Computed values

tetragonal lanthanum copper bismuth antimonide (LaCuBiSb) (P4/nmm) by r2SCAN -> calculated density 8.50 g/cm3, energy relative to the most stable decomposition products -4 meV/atom, cohesive energy of the solid 3.93 eV/atom, density of states at the Fermi level 0.33 per eV per atom